DFT results

According to PBE, BaPbSn2O6 [P4/mmm] (-0.8% isotropic strain within the (001) plane) has a mean electron mass of 0.21 electron masses.
At the r²SCAN level, SnSiO4 [R-3m] (at 8 GPa) shows a mean electron mass of 0.61 electron masses.
At the PBEsol level, InAlCdO4 [R3m] shows a mean electron mass of 0.22 electron masses.
According to PBE, α-Zn3P2 (+1.6% biaxial strain in (001), no Poisson relaxation) (remark: doubtful: the gap is so narrow that the bands may be inverted) has a mean electron mass of 0.15 electron masses.
At the PBE level, YNbO4 [I-4m2] (remark: doubtful) shows a mean electron mass of 0.48 electron masses.
According to rev-vdW-DF2, GaSc3O6 [R3] has a mean electron mass of 1.83 electron masses.
According to LDA, NaTl3Li4S4 [P-43m] has a mean electron mass of 0.54 electron masses.
According to LDA, Ba2AlTaO6 [P4/mmm] (remark: doubtful) has a mean electron mass of 0.40 electron masses.
At the PBEsol+D3 level, In4P3As [Cm] (+0.5% isotropic strain within the (001) plane) (remark: doubtful: the gap is so narrow that the bands may be inverted) shows a mean electron mass of 0.03 electron masses.
At the PBE+D3(BJ) level, LiBiCl4 [C2/m] shows a mean electron mass of 0.79 electron masses.
At the rSCAN level, GeSSe [P3m1] (remark: doubtful: the gap is so narrow that the bands may be inverted) shows a mean electron mass of 0.28 electron masses.
At the TPSS level, cubic HfO2 [Fm-3m] shows a mean electron mass of 0.83 electron masses.
At the PBEsol level, Hf2ZrTiO8 [P2] (uniaxially strained by +1.6% along [001], zero transverse strain) shows a mean electron mass of 0.87 electron masses.
At the rev-vdW-DF2 level, GeBi3SbTe7 [P3m1] (at 2 GPa) (remark: doubtful: the gap is so narrow that the bands may be inverted) shows a mean electron mass of 0.10 electron masses.
At the PBE level, MgZrO3 [Pnma] shows a mean electron mass of 1.07 electron masses.
According to PBE, Ag2TaNbO6 [R3] (+4.5% biaxial strain in (0001), no Poisson relaxation) has a mean electron mass of 0.54 electron masses.
According to PBE, BaPbTi2O6 [Pmm2] (-1.5% isotropic strain within the (001) plane) (remark: doubtful) has a mean electron mass of 0.70 electron masses.
According to rSCAN, YSc2InN4 [Pmm2] (-2% isotropic strain within the (001) plane) has a mean electron mass of 0.30 electron masses.
At the PBE level, Pb2AsNbO6 [Amm2] (on the lattice of Pb2SbNbO6) (remark: doubtful) shows a mean electron mass of 1.25 electron masses.
According to r²SCAN, Pb2SbNbO6 [Amm2] has a mean electron mass of 0.64 electron masses.
According to r²SCAN, Ge5Si9 [C2] has a mean electron mass of 0.27 electron masses.
According to mBJ, AlScInN3 [C2/m] (C2-ordered, unlike-pair fraction 57%) (remark: doubtful) has a mean electron mass of 0.35 electron masses.
According to MS2, Cs2SnBrClI4 [I4mm] (+3% biaxial strain in (001), no Poisson relaxation) has a mean electron mass of 0.43 electron masses.
According to r2SCAN+rVV10, Pb3ZrTi2O9 [P-3m1] has a mean electron mass of 0.69 electron masses.
At the PBE+D3(BJ) level, Cs3BrI2 [C2/m] (at 6 GPa) shows a mean electron mass of 0.41 electron masses.
According to PBE, GaAl3O6 [R3] has a mean electron mass of 0.39 electron masses.
According to PBE, MgO [Fm-3m] (+1.5% uniaxial strain along [111]) has a mean electron mass of 0.34 electron masses.
According to r²SCAN, SnGeSi2O8 [C2] has a mean electron mass of 0.59 electron masses.
At the r²SCAN level, Al3P2As [Cm] (cell parameters taken from Ga3P2As) (remark: doubtful) shows a mean electron mass of 0.32 electron masses.
According to LDA, SnGe4Si [C2] (remark: doubtful: the gap is so narrow that the bands may be inverted) has a mean electron mass of 0.06 electron masses.
At the PBEsol level, Hf3ZrO8 [Amm2] (+1.12% shear deformation between [010] and [100]) shows a mean electron mass of 0.90 electron masses.
At the AM05 level, GaAl2Sb3 [Imm2] shows a mean electron mass of 0.15 electron masses.